crystal	symmetry	method	remark	hole conductivity effective mass (directional harmonic mean) [mₑ]
Ac2H4S2Sr	I4/mmm, tetragonal	r²SCAN	-	0.494
AsGa6NP4	P3m1, trigonal	HSE	doubtful: the gap is so narrow that the bands may be inverted	0.182